Computed values

With DFT (PBEsol), we obtain for MgCoGaO4 in #74 (remark: doubtful: the gap is so narrow that the bands may be inverted) a hole conductivity effective mass (directional harmonic mean) of 2.739 m₀.